PBEsol on HSE06 geometries predicts that Rh substituting for Zr (RhZr) in baddeleyite (zirconia) (charge 0, spin 1/2, about C1 symmetry, nucleus: Zr with 7 O at 2.07 to 2.27 Å, 3.61 Å from the atom with the most spin) (remark: hardly checked against measurements for such a metal; the isotropic part is numerically unsure by about 3 MHz; the isotropic part lacks core polarization) has a ⁹¹Zr isotropic hyperfine coupling constant of -3.55 MHz.